DFT results

CoCrS2Br2 in P21/m, #11, two-dimensional crystal, 2L
functional: rev-vdW-DF2
magnetization M: 0.50 μ_B/atom

Mn4Al3GaGe4 in I4mm, #107
functional: SOGGA
magnetization M: 0.56 μ_B/atom

WRh8, (110)-oriented film, around 11 Å thick, {100} surface in the parent cubic setting, substitutional Co on the outermost Rh sites
functional: DFT-LDA
magnetization M: 0.45 μ_B/atom

double perovskite La2MnNiO6(010) surface in P21/c, #14, film 10.8 angstroms in thickness
functional: HSEsol
magnetization M: 0.50 μ_B/atom

CaPdMnGe2 in I-4m2, (100) surface, 8.3 Å film
functional: r²SCAN
magnetization M: 0.73 μ_B/atom

FrRuF6(11-20) surface in R-3m, #166, film 12.2 angstroms in thickness
functional: HISS
magnetization M: 0.38 μ_B/atom

SrMnGe in P4/nmm, (100) surface, 4.0 Å film
functional: GGA-PBEsol
magnetization M: 0.88 μ_B/atom

VSn2O6 in C2/m, #12
functional: DFT-LDA
magnetization M: 0.11 μ_B/atom

MnFePd4Al8 in P2/m, #10
functional: r²SCAN
magnetization M: 0.29 μ_B/atom

MoIr2Co in I4/mmm, (100) surface, 3.8 Å film
functional: r²SCAN
magnetization M: 0.58 μ_B/atom

Ni2Ru2Co4Si3Ge in Pm, #6
functional: HSE
magnetization M: 0.58 μ_B/atom

PtNi8(110) surface in I4/mmm, #139, film 10.6 angstroms in thickness
functional: HSE
remark: doubtful: the cells may be in different spin or electronic states, so their differences needn't come from the stated change
magnetization M: 0.84 μ_B/atom